* Y2TaNbO8 (P1): DFT-LDA (remark: doubtful: it includes the strain energy of another functional's geometry) enthalpy of mixing ΔH_mix from the P21 end members YNbO4 and YTaO4 0.112 meV per atom